Calculated properties

SiC (I212121), under biaxial strain of -1% in the (001) plane; r²SCAN; lowest q = 0 optical phonon frequency ν_opt (minus sign if imaginary): 253.2 cm^-1